DFT results

The Li-Mg pair (Li_Ga–Mg_Ga) in GaN (charge -1, spin 1, about Cs symmetry, nucleus: Li with 4 N at 1.93 to 2.27 Å, part of the defect, 2.19 Å from the atom with the most spin) was studied in HSE06, where its principal ⁷Li hyperfine value (smallest in size) equals 0.74 MHz, its principal ⁷Li hyperfine value (middle in size) equals -1.95 MHz and its principal ⁷Li hyperfine value (largest in size) equals -5.75 MHz.